PET-MAD, in a cluster expansion on structures that the potential relaxed and DFT didn't gives AgAu7 [Fm-3m] a proportion of antisites at 1000 K predicted by a cluster expansion of machine learning interatomic potential energies of 87.5 % and an E_ord (MLIP-CE) of 1 meV/atom.